DFT results

| Formula | Case | Method | Remark | Vacuum work function [eV] |
|---|---|---|---|---|
| L12 FePt<sub>3</sub> | (111) facet, film thickness 6.7 Å | DFT (r2SCAN) | not the ground state | 5.31 |